Calculated properties

crystal  symmetry  theory  remark  result
Ba₂Ag₅BiS₆  C2/m  r²SCAN  -  calculated widest gap near the Fermi level 1.509 eV; calculated gap between filled and empty levels 1.509 eV
ordered Cd₀.₅Hg₀.₂₅Zn₀.₂₅S  P4̄m2  TPSS  -  calculated widest gap near the Fermi level 0.891 eV; calculated gap between filled and empty levels 0.891 eV
BaVF₆  R3̄m  HSE06  doubtful  calculated widest gap near the Fermi level 3.251 eV
Pb₇Se₃Te₄  Cm  HSE06  -  calculated widest gap near the Fermi level 0.842 eV; calculated gap between filled and empty levels 0.842 eV